According to PBE0@PBE, a 2D sheet of In2Ga2SSe3 in #8 (layer number N = 1) (remark: doubtful) has an E_vac − E_CBM of 3.62 eV.
At the MACE-MPA-0 (machine-learned potential) level, the (001) face of orthorhombic nickel germanide (t_film = 8.8 Å) shows a specific surface energy of 1.24 J m-2.